| Crystal | Space group | Case | Functional | Result |
|---|---|---|---|---|
| germanium monosulfide | Amm2 | - | r2SCAN+rVV10 | lattice parameter along the a axis 3.582 Å; b lattice parameter 8.841 Å; c lattice constant 8.109 Å |
| V3C | Cmcm | substitutional O impurity at the C site (O_C), 1 of 6 replaced | r²SCAN | lattice parameter along the a axis 2.972 Å; b lattice parameter 8.576 Å; c lattice constant 6.800 Å; mean dopant-site bond length (CN = 9) 2.362 Å; change in average atomic volume 1.026 % |
| Sc2MoO6 | P42/mnm | - | r²SCAN | lattice parameter along the a axis 4.753 Å; c lattice constant 9.308 Å |
| Zr3CAs | Cmcm | - | r²SCAN | lattice parameter along the a axis 3.516 Å; b lattice parameter 11.19 Å; c lattice constant 8.781 Å; mass density 6.931 g/cm3; mean NN distance 2.400 Å; separation of the closest pair of atoms 2.295 Å |